First-principles data

orthorhombic ordered Mg0.25Zn0.75O (Pmn21) / r²SCAN / volume: 12 Å3/atom
tetragonal TiNiRh2(101) (P4/mmm) / r²SCAN / surface energy per unit area: 2.5 J/m2
rhombohedral CdNi4O8 (R-3m) / r²SCAN / bulk modulus K: 116 GPa
tetragonal ZrInAl (I41/amd) / GGA-PBEsol / average surface energy of the equilibrium crystal shape: 1.407 J/m2 / equilibrium morphology flatness: 1.31 / degree of elongation of the equilibrium particle shape: 1 / sphericity of the equilibrium crystal shape: 0.92 / formation energy of a 5-nanometer particle: -0.214 eV atom⁻¹
rhombohedral GdBiTe3 (R-3m) / HSE / computed lowest direct bandgap: 1.38 eV
monoclinic SrPb7Ti12O32(11-1) (Cm) / r2SCAN+rVV10 / surface energy per unit area: 0.8 J/m2
rhombohedral Ti8O13 (R-3) / GW (G0W0@r2SCAN) / computed band gap: 0.5 eV
monoclinic Nb2Se3 (P21/m) / r²SCAN / crystal density: 6.80 g/cm3 / energy above the lowest-energy combination of other phases: 38 meV atom⁻¹ / crystal binding energy relative to isolated atoms: 5.09 eV atom⁻¹ / Fermi-level density of states: 0.40 per eV per atom; vs measured: density = 7.012 g/cm³ (Mo2S3 type, X-ray density, X-ray diffraction)